Calculated properties

formula & space group & system & theory & remark & result \\
\hline
Sn₃SiGe & Imma & - & DFT (PBEsol) & - & bulk modulus 52 GPa \\
Rb₂HgGeSe₄ & I4̄ & - & DFT-LDA & - & electron effective mass 0.26 m_e \\
IrCo & P6̄m2 & (112̄0) surface plane, 5.3 Å film & r2SCAN+rVV10 & - & magnetic moment 1.36 μB/atom \\
GeSi₁₅ & Pmm2 & - & DFT (PBEsol) & - & lattice constant a 3.856 Å; lattice constant b 7.711 Å; lattice constant c 10.87 Å \\
Mn₄Ir₇Ge₆ & Im3̄m & magnesium-on-manganese substitution, 1 in 8 & PBEsol+DMFT & not the ground state & largest lasting moment of a d shell in the paramagnet 3.875 μB; largest instantaneous moment of a d shell 3.984 μB \\
Zr₆AlO & R3̄ & (112̄0) surface plane, 12.5 Å film & r2SCAN+SOC & - & calculated band gap 0.00 eV \\
CdHg₃SeTe₃ & R3m & bromine-on-tellurium substitution, 1 in 12 & r2SCAN+rVV10 & - & calculated gap between filled and empty levels 0.000 eV \\
Mo₂S₃Te & Pmc2₁ & - & HSE06 hybrid DFT & - & calculated smallest direct gap 1.709 eV \\
Ba2GaAl & R3m & neutral Ga vacancy, 28-atom cell & r2SCAN meta-GGA & - & mean outward shift of the defect site's first shell of neighbours 0.156 Å; largest shift of a host atom 0.156 Å \\
BaSrMg₂In₆ & C222 & - & DFT (PBEsol) & - & bulk modulus 41 GPa \\
Hf3B2 & P4/mbm & - & DFT (PBEsol) & - & volume 14.2 Å³/atom \\
Rh₇Ni₂ & P3̄1m & platinum-on-nickel substitution, 1 in 6 & r2SCAN+rVV10 & - & substitution energy -0.33 eV \\